Calculated properties

At the DFT-PBEsol level, F6K2MgNi (space group P4/mmm) shows a theoretical VBM–CBM gap of 0.8 eV.